First-principles data

crystal, case, functional, remark, result
Co(0001) surface with an ethylcyclopentadienyl adlayer, periodic surface cell of 0.85 square nanometres, rev-vdW-DF2, -, work function Φ at 4.7 nm⁻² 3.81 eV; average Bader charge per adsorbate at a coverage of 4.7 nm⁻² -0.47 e
EI fragmentation P(CF3)3 + e⁻ → [CF3]⁺ + P(CF3)2 + 2e⁻ (gas phase), -, PBE0-D3(BJ)//ωB97X-D3(BJ), not checked against measurements, thermodynamic energy threshold E_thr at 0 K 11.84 eV